First-principles data

With RPBE//rev-vdW-DF2, we obtain for the (111) surface plane of Co1 Si2 [No. 225] (outer planes as cut: Co/Si/Si/Co at depths of 0.0/0.8/2.3/3.1 Å) (remark: not checked against measurements) a work function Φ of 4.04 eV. In experiments on Co1 Si2 (Fm-3m), the work function is 4.4 eV.